Computed values

wurtzite BeO (P63mc), vacancy of Be next to a vacancy of O, charge -2
functional: DFT-r2SCAN
remark: such values missed their lab check, which had only other elements
initial-state Be 1s binding-energy shift from the perfect crystal (mean over 3 atoms 1.9 Å from the defect's centre): -1.16 eV
initial-state Be 1s binding-energy shift from the perfect crystal (mean over 6 atoms 2.8 Å from the defect's centre): -1.58 eV
initial-state Be 1s binding-energy shift from the perfect crystal (mean over 3 atoms 3.3 Å from the defect's centre): -1.55 eV
initial-state Be 1s binding-energy shift from the perfect crystal (one atom 3.5 Å from the defect's centre): -0.96 eV